Within rSCAN, TaMn2AlB4 (#47) is found to have a mean density of states in a window of roughly ±0.2 eV centred on EF of 0.448 states/eV per atom, a spin polarization near the Fermi level of -61.34 % and a maximum spin magnetic moment on a single atom of 2.517 μ_B.
Within r²SCAN, DyMoO4 (I41/amd) is found to have a mean density of states in a window of roughly ±0.4 eV centred on EF of 0.828 states/eV per atom, a spin polarization near the Fermi level of -17.51 % and a maximum spin magnetic moment on a single atom of 4.639 μ_B.
TiVO4 (#119) was studied in CHGNet 0.3.0 (machine-learned potential), where its wavenumber of the lowest-lying optical phonon at the Brillouin zone centre (negative if imaginary) equals 71.14 cm-1.
Mg4CdSnS6 (P2/m) (on the lattice of Mg4CdZnS6) was studied in SCAN0, where its calculated minimum direct energy gap equals 3.503 eV.